Computed values

When Sb(0001) on NiSi2(111) (fluorite structure) is calculated with r2SCAN+rVV10, the work of separation (WoS) is 0.64 J/m2, the work of adhesion (lesser of the work of separation and twice the metal surface energy) is 0.60 J/m2, the Young–Dupré contact angle is 0 ° and the interlayer distance at the interface is 2.41 Å.
When gallium substituting for germanium at the Al(001)/Ge(001) interface (1.55×10¹⁴/cm²) is calculated with DFT (r2SCAN) (remark: an idealized interface; this method failed its lab check), the Schottky barrier height change for electrons relative to the clean interface is 0.09 eV.
We ran dielectric-dependent PBE0 on a-SrTiO3 on top of single-layer WS2 (remark: a learned potential made the glass; this method failed its lab check) and found that its calculated insulator bandgap E_g is 5.747 eV.
When the Os(0001)/single-layer arsenene junction is calculated with r2SCAN+rVV10, the W_ad (unrelaxed) is 1.993 J/m2, the equilibrium interlayer distance d_eq is 2.319 Å, the WF of the contact is 5.466 eV and the change in E_vac after adding the 2D layer is -0.842 eV.
When Ni2Si(001) on In2O3(110) is calculated with r2SCAN+rVV10 with HSE06 band edges (remark: this method failed a lab check: a barrier's change between two metals on one substrate), the Φ_Bn is -0.66 eV and the Φ_Bp is 3.26 eV.
When BCuSe2 in I-42d is calculated with hybrid DFT (HSE06), the calculated energy gap including spin-orbit interaction is 2.34 eV.
When AlTi4N3(0001) with a δ-NbN(100) overlayer is calculated with r2SCAN+rVV10, the work of interfacial separation is 3.76 J/m2, the shortest film–substrate distance is 2.14 Å and the work function difference (NbN minus AlTi4N3) is -1.68 eV.
When β-Al0.5In0.25Ga1.25O3/β-Al0.25Ga1.75O3 on β-Ga2O3(−201) is calculated with a dielectric-dependent hybrid + SOC (remark: this method failed a lab check: barrier for holes), the E_v(β-Al0.5In0.25Ga1.25O3) - E_v(β-Al0.25Ga1.75O3) is 0.160 eV.